DFT results

Compound; Space group; Case; Functional; Remark; Result
orthorhombic Hf1 Se8 Zr3; C222, no. 21; -; GFN1-xTB (tight binding); -; mean atomic volume 26.3 A^3/atom
Re3Se4Cl; P-1; sheet, 1 layer; optB88-vdW; doubtful: it includes the strain energy of another functional's geometry; cleaving energy 0.43 J m-2
tetragonal In1 N4 Sc2 Y1; I-4m2, no. 119; Pb-on-Sc substitution (PbSc) (site 2 of 2), substituted fraction x = 1/8; RPBE; doubtful: the moment doesn't fit the electron count, so bands are partly filled on this k-mesh; "net spin magnetic moment per cell 0.621 μB; maximum site-projected spin moment 0.112 μB"
rhombohedral Ga1 In1 N1 Sb1; R3m, no. 160; -; revTPSS; -; DOS within ~0.4 eV of EF 0.233 states/eV per atom
trigonal Hf1 N6 Ti5; P-3m1, no. 164; neutral Ti vacancy (VTi) (site 3 of 3), simulation box of 48 atoms; GGA-PBEsol; -; DOS within ~0.4 eV of EF 0.359 states/eV per atom
hexagonal As1 Cl1 Ta1; P-6m2, no. 187; Te-on-Cl substitution (TeCl), substituted fraction x = 1/8; PBE+D3(BJ); -; "cell parameter a 3.145 Å; c 13.76 Å; average distance from the impurity site to the 3 nearest atoms 2.773 Å; volumetric strain based on volume per atom 1.537 %"
rhombohedral Al1 O4 Sc1 Zn1; R3m, no. 160; In-on-Zn substitution (InZn), ε_biaxial = -3%, strain plane (0001) in the ordered-cell basis, doping level 1/4; GGA-PBEsol; -; "computed maximum gap around the Fermi energy 2.515 eV; computed highest occupied to lowest unoccupied eigenvalue gap 0.000 eV"
Cu3AsSe4; Fmm2; -; MS2; -; DOS within ~0.4 eV of EF 0.314 states/eV per atom
orthorhombic Mo1 Si2 Ti1; Pmn2_1, no. 31; neutral Mo on the Ti site (MoTi), simulation box of 32 atoms; r²SCAN; -; DOS within ~0.4 eV of EF 0.538 states/eV per atom
trigonal Ga1 In1 P2; P3m1, no. 156; neutral P vacancy (VP) (site 1 of 6), simulation box of 36 atoms; PW91; doubtful; "net spin magnetic moment per cell 0.386 μB; maximum site-projected spin moment 0.027 μB"
orthorhombic Hf2 N5 Ti2 Zr1; Imm2, no. 44; (010)-oriented surface, film 8.8 angstroms in thickness; LDA; -; work function Φ 2.53 eV
monoclinic Ge1 N8 Si3 Sn2; Pm, no. 6; -; PET-OMat-S (machine-learned potential); -; "G_VRH 70.57 GPa; modulus of elasticity (Hill average) 186.2 GPa"
GeSi6; P1; Sb substituting for Ge (site 1 of 2), 1 in 4; PET-OMat-S (machine-learned potential); -; substitutional energy 0.91 eV
monoclinic Cd1 Hg1 Te2; Cm, no. 8; -; r²SCAN; -; mean atomic volume 35.4 A^3/atom
TiCrFe2S4; P2/m; -; LDA; -; net magnetization 0.96 Bohr magnetons per atom
orthorhombic Mg1 O5 Se2; Pbcn, no. 60; neutral Mg interstitial (Mg_i), vs. pure elements, 32 atoms/cell; MACE-MPA-0 (machine-learned potential); -; formation enthalpy -1.58 eV